- AuCu3-type ScIn3 (space group Pm-3m), -0.5% biaxial strain in the (111) plane: DFT (r2SCAN) cell parameter a 4.488 Å, crystal density 7.151 g/cm3, average nearest-neighbor distance ⟨dNN⟩ 3.164 Å, shortest In–neighbor distance in the first coordination shell 3.164 Å, longest In–neighbour distance in the first coordination sphere 3.183 Å, strain component in the direction normal to (111) 0.405 % [expt.: unstrained ScIn3 (Cu3Au type, Pm-3m): a = 4.477 Å]